{"formula": "Y₄C₇", "sg": "P2₁/c", "xc": "r²SCAN", "elastic constant C11 [GPa]": 208, "elastic constant C12 [GPa]": 76.7, "elastic constant C13 [GPa]": 58.5, "elastic constant C22 [GPa]": 269, "elastic constant C23 [GPa]": 68.6, "elastic constant C33 [GPa]": 213}
{"formula": "GdYScSbO₇", "sg": "Imma", "xc": "r²SCAN", "avg. Bader charge (Gd) [e]": 2.20, "avg. Bader charge (Y) [e]": 2.27, "avg. Bader charge (Sc) [e]": 2.13, "avg. Bader charge (Sb) [e]": 3.09, "avg. Bader charge (O) [e]": -1.38}
{"formula": "K₃SmTm₂S₆", "sg": "C2/m", "xc": "r2SCAN+rVV10", "hole eff. mass (a direction) [m_0]": 0.62, "hole effective mass along b [m_0]": 0.62, "effective mass of holes along c* [m_0]": 3.8}
{"formula": "Na4AgAuAs2", "sg": "C2/m", "xc": "HSE06", "calculated band gap E_g [eV]": 1.03}
{"formula": "Cu(SO₂)₂(PF₆)₂", "sg": "Fdd2", "xc": "r²SCAN", "V_zz(Cu) [×10²¹ V/m²]": -21.1, "quadrupole asymmetry parameter for copper": 0.02, "Cu quadrupolar coupling magnitude [MHz]": 112, "maximum copper nuclear quadrupole resonance (NQR) frequency [MHz]": 56.2, "V_zz(P) [×10²¹ V/m²]": 2.31, "quadrupole asymmetry parameter for phosphorus": 0.88}
{"formula": "KPrP₄O₁₂", "sg": "P2₁", "xc": "r²SCAN", "elastic constant C11 [GPa]": 84.0, "elastic constant C12 [GPa]": 15.8, "elastic constant C13 [GPa]": 35.2, "elastic constant C22 [GPa]": 89.8, "elastic constant C23 [GPa]": 27.9, "elastic constant C33 [GPa]": 96.8}
{"formula": "Zr₃RhGa₃Ge₂", "sg": "P-62m", "xc": "r²SCAN", "V_zz(Ga) [×10²¹ V/m²]": -7.64, "quadrupole asymmetry parameter for gallium": 0.16, "Ga quadrupolar coupling magnitude [MHz]": 31.6, "maximum gallium nuclear quadrupole resonance (NQR) frequency [MHz]": 15.9, "V_zz(Ge) [×10²¹ V/m²]": -9.46, "quadrupole asymmetry parameter for germanium": 0.00}
{"formula": "Mn2Co2Ni2InGa", "sg": "P-4m2", "xc": "r²SCAN", "V_zz(Co) [×10²¹ V/m²]": -0.86, "quadrupole asymmetry parameter for cobalt": 0.39, "Co quadrupolar coupling magnitude [MHz]": 8.75, "maximum cobalt nuclear quadrupole resonance (NQR) frequency [MHz]": 1.85, "V_zz(Ni) [×10²¹ V/m²]": -0.38, "quadrupole asymmetry parameter for nickel": 0.36}